Ca2Ti2SO5 (space group Fmm2, No. 42) by r2SCAN meta-GGA => cell volume per atom 14.0 Å^3/atom